Simulation summary

Formula, Space group, System, Functional, Result
Al1 B1 Ga4 N6, "R3, no. 146", +1% [0001] uniaxial strain, r2SCAN meta-GGA, mean transverse strain -0.184 %
I6 K1 La1 Na2, "R3, no. 146", -, DFT (PBEsol), volume 42.1 Å³ per atom